First-principles data

r2SCAN run on amorphous indium-zinc oxide (1:2 In:Zn), Zn atom (neighbours O at 1.92, 1.94, 1.98 and 2.05 Å; nearest metal Zn at 2.96 Å; 3.49 Å from the defect) at interstitial H (charge +1; as a hydroxyl; nearest metals Zn at 2.5 Å, In at 2.6 Å, Zn at 2.6 Å, Zn at 2.6 Å and In at 3.0 Å) (remark: such values missed their lab check; a learned potential made the glass; includes a lasting rearrangement of the glass) finished: zinc-67 quadrupolar coupling C_Q = 23.2 MHz, EFG asymmetry parameter η = 0.42